Crystal  Case  Theory  Remark  Dissociation energy into 2 separate interstitial F atoms 6.3 Å into amorphous InGaZnO₄ (positive if bound), Fermi level at the valence band maximum of amorphous InGaZnO₄ [eV]  Binding energy, positive = bound, referenced to 2 separate F interstitial atoms 6.3 Å into the amorphous InGaZnO₄, at E_F = E_mid(a-InGaZnO₄) [eV]
V_O + 2 F near the a-Al₂O₃/a-InGaZnO₄ interface  d_int = 2.5 Å (in a-InGaZnO₄, from interface #2)  HSE  one site in one model; a nearby site is lower; a lower state of another sort isn't counted; a lower structure may be missing; not checked against measurements  -3.09  2.15